First-principles data

Compound & Method & Remark & ε_∞ & Zero-frequency dielectric constant \\
\hline
amorphous Si76Mg24 oxide & r²SCAN+rVV10 & a learned potential made the glass & 2.28 & 4.77 \\